Calculated properties

Within rev-vdW-DF2, an ordered monolayer of the silanetriol C7H10O3Si (O-H* + R-Si(OH)3 → O-Si(OH)2R* + H2O, R = benzyl) on α-cristobalite SiO2(101) with 4.9 single silanols per nm² (2.45 molecules per nm², 1 per cell) (remark: not checked against measurements; the silanes aren't cross-linked) is found to have a ΔE_rxn per molecule (vs uncoated surface + gas, negative if favourable) of -1.11 eV and a SAM formation energy per area vs the unfunctionalized surface and gas-phase precursor (favorable when negative) of -2.7 eV/nm².
An ordered monolayer of the carboxylic acid C13H26O2 (R-COOH → RCOO* + H*, R = dodecyl, H* on a surface anion) on Al2O3(0001) (α phase, clean surface) (coverage 3.41 molecules nm⁻², 2 per surface cell) was studied in optB88-vdW on rev-vdW-DF2 geometries (remark: not checked against measurements), where its ΔE_rxn per molecule (vs uncoated surface + gas, negative if favourable) equals -3.75 eV.
An ordered monolayer of the sulfonic acid C18H38O3S (R-SO3H → RSO3* + H*, R = octadecyl, H* on a surface anion) on pristine anatase TiO2(101) (coverage 3.45 molecules nm⁻², 2 per surface cell) was studied in rev-vdW-DF2 (remark: not checked against measurements), where its ΔE_rxn per molecule (vs uncoated surface + gas, negative if favourable) equals -3.17 eV and its SAM formation energy per area vs the unfunctionalized surface and gas-phase precursor (favorable when negative) equals -10.9 eV/nm².
An ordered monolayer of the alkene C4H8 (Ge-H* + R-CH=CH2 → Ge-CH2CH2R*, R = ethyl) on H:Ge(100)-(2×1) with one Ge–H bond per dimer atom (coverage 3.13 molecules nm⁻², 1 per surface cell) was studied in rev-vdW-DF2 (remark: not checked against measurements), where its ΔE_rxn per molecule (vs uncoated surface + gas, negative if favourable) equals -1.47 eV and its SAM formation energy per area vs the unfunctionalized surface and gas-phase precursor (favorable when negative) equals -4.6 eV/nm².
An ordered monolayer of the thiol C2H6S (R-SH → RS* + ½ H2, R = ethyl) on bare Cu(111) (4.55 molecules per nm², 1 per cell) was studied in r²SCAN+rVV10 on rev-vdW-DF2 geometries (remark: not checked against measurements; without the metal adatoms that real thiolates bind), where its ΔE_rxn per molecule (vs uncoated surface + gas, negative if favourable) equals -1.41 eV.
Within optB88-vdW on rev-vdW-DF2 geometries, an ordered monolayer of the thiol C11H25NS (R-SH → RS* + ½ H2, R = 11-aminoundecyl) on bare Au(111) (3.92 molecules per nm², 2 per cell) (remark: not checked against measurements; without the metal adatoms that real thiolates bind; without the herringbone reconstruction) is found to have a ΔE_rxn per molecule (vs uncoated surface + gas, negative if favourable) of -1.86 eV.
An ordered monolayer of the phosphonic acid C12H27O3P (R-PO(OH)2 → RPO3H* + H*, R = dodecyl, H* on a surface anion) on bare wurtzite ZnO(10-10) (coverage 3.98 molecules nm⁻², 2 per surface cell) was studied in r²SCAN+rVV10 on rev-vdW-DF2 geometries (remark: not checked against measurements; a proton has passed between the heads, so the equation gives their average form), where its ΔE_rxn per molecule (vs uncoated surface + gas, negative if favourable) equals -4.03 eV.
An ordered monolayer of the alcohol C18H38O (R-OH → RO* + ½ H2, R = octadecyl) on bare W(110) (4.04 molecules per nm², 2 per cell) was studied in rev-vdW-DF2 (remark: not checked against measurements), where its ΔE_rxn per molecule (vs uncoated surface + gas, negative if favourable) equals -3.01 eV, its SAM formation energy per area vs the unfunctionalized surface and gas-phase precursor (favorable when negative) equals -12.2 eV/nm² and its bare-surface work function Φ0 equals 5.09 eV.
An ordered monolayer of the phosphonic acid C4H11O3P (R-PO(OH)2 → RPO3* + H2, R = butyl) on bare (0001)-oriented ruthenium surface (coverage 4.54 molecules nm⁻², 2 per surface cell) was studied in rev-vdW-DF2 (remark: not checked against measurements), where its ΔE_rxn per molecule (vs uncoated surface + gas, negative if favourable) equals -2.20 eV, its SAM formation energy per area vs the unfunctionalized surface and gas-phase precursor (favorable when negative) equals -10.0 eV/nm² and its bare-surface work function Φ0 equals 5.34 eV.
Within BEEF-vdW on rev-vdW-DF2 geometries, an ordered monolayer of the phosphonic acid C2H7O3P (R-PO(OH)2 → RPO3H* + ½ H2, R = ethyl) on bare Mo(110) (4.09 molecules per nm², 2 per cell) (remark: not checked against measurements) is found to have a ΔE_rxn per molecule (vs uncoated surface + gas, negative if favourable) of -2.27 eV and a bare-surface work function Φ0 of 4.80 eV.
An ordered monolayer of the carboxylic acid C13H23F3O2 (R-COOH → RCOO* + H*, R = 12,12,12-trifluorododecyl, H* on a surface anion) on bare (111) surface of Cu2O (coverage 3.23 molecules nm⁻², 1 per surface cell) was studied in optB88-vdW on rev-vdW-DF2 geometries (remark: not checked against measurements; a non-stoichiometric surface may be more stable; protons moved, so the layer isn't quite the equation's product; includes a rearrangement of the surface), where its ΔE_rxn per molecule (vs uncoated surface + gas, negative if favourable) equals -2.96 eV.
An ordered monolayer of the alkyne C6H10 (R-C≡CH → RCC* + ½ H2, R = butyl) on bare TiN(100) (4.48 molecules per nm², 2 per cell) was studied in BEEF-vdW on rev-vdW-DF2 geometries (remark: not checked against measurements), where its ΔE_rxn per molecule (vs uncoated surface + gas, negative if favourable) equals -0.39 eV and its bare-surface work function Φ0 equals 3.14 eV.
An ordered monolayer of the phosphonic acid C2H7O3P (R-PO(OH)2 → RPO3H* + ½ H2, R = ethyl) on bare (0001)-oriented cobalt surface (coverage 3.81 molecules nm⁻², 1 per surface cell) was studied in optB88-vdW on rev-vdW-DF2 geometries (remark: not checked against measurements), where its ΔE_rxn per molecule (vs uncoated surface + gas, negative if favourable) equals -1.94 eV.
An ordered monolayer of the thiol C4H10S (R-SH → RS* + ½ H2, R = butyl) on bare (110)-oriented tantalum surface (coverage 5.21 molecules nm⁻², 2 per surface cell) was studied in r²SCAN+rVV10 on rev-vdW-DF2 geometries (remark: not checked against measurements), where its ΔE_rxn per molecule (vs uncoated surface + gas, negative if favourable) equals -3.14 eV and its bare-surface work function Φ0 equals 5.02 eV.
Within rev-vdW-DF2, an ordered monolayer of the phosphonic acid C12H27O3P (R-PO(OH)2 → RPO3H* + H*, R = dodecyl, H* on a surface anion) on clean (-111) surface of monoclinic ZrO2 (coverage 2.25 molecules nm⁻², 1 per surface cell) (remark: not checked against measurements; protons moved, so the layer isn't quite the equation's product) is found to have a ΔE_rxn per molecule (vs uncoated surface + gas, negative if favourable) of -4.15 eV and a SAM formation energy per area vs the unfunctionalized surface and gas-phase precursor (favorable when negative) of -9.4 eV/nm².
An ordered monolayer of the phosphonic acid C11H25O3P (R-PO(OH)2 → RPO3H* + H*, R = undecyl, H* on a surface anion) on bare monoclinic HfO2(-111) (2.29 molecules per nm², 1 per cell) was studied in r²SCAN+rVV10 on rev-vdW-DF2 geometries (remark: not checked against measurements; protons moved, so the layer isn't quite the equation's product), where its ΔE_rxn per molecule (vs uncoated surface + gas, negative if favourable) equals -4.77 eV.
Within BEEF-vdW on rev-vdW-DF2 geometries, an ordered monolayer of the carboxylic acid C13H26O2 (R-COOH → RCOO* + ½ H2, R = dodecyl) on bare (111)-oriented silver surface (coverage 5.56 molecules nm⁻², 2 per surface cell) (remark: not checked against measurements) is found to have a ΔE_rxn per molecule (vs uncoated surface + gas, negative if favourable) of -0.57 eV and a bare-surface work function Φ0 of 4.65 eV.